First-principles data

* K5Na3S4 (P-43m): LDA ΔH_mix relative to Na₂S (Fm3̄m) and K₂S (Fm3̄m) 44.65 meV/atom